Calculations on an O atom (bonded to 1 In and 2 Ga; 3.45 Å from the defect) at an O vacancy holding one H (charge +1; as H on metal; the missing O was bonded to 1 In and 2 Ga; nearest metals Ga at 1.7 Å, Ga at 1.8 Å, In at 2.6 Å, Ga at 3.3 Å and In at 3.7 Å) in amorphous indium gallium oxide with an atomic In:Ga ratio of 1:5 with LAK on r2SCAN geometries (remark: such values missed their lab check; a learned potential made the glass) yield a NQCC C_Q for ¹⁷O of 3.45 MHz.
Calculations on an O atom (bonded to 1 Ga and 2 Zn; 3.07 Å from the defect) at interstitial H (charge -1; as H on metal; nearest metals Zn at 1.6 Å, Zn at 1.7 Å, Zn at 2.8 Å, Zn at 2.8 Å and Ga at 2.9 Å) in amorphous In-Ga-Zn-O (In:Ga:Zn = 1:3:6) with r2SCAN meta-GGA (remark: such values missed their lab check; a learned potential made the glass; usually not the lowest form at this charge; includes a lasting rearrangement of the glass) yield a NQCC C_Q for ¹⁷O of 4.52 MHz and a quadrupole asymmetry parameter η of 0.65.